DFT results

Calculations on Pt3Ag2 in R-3m with PET-OMat-S (machine-learned potential) yield a V/N of 16.2 Å³ per atom.